[LAK] TeAsI (C2/m): calculated direct gap E_g,dir = 1.095 eV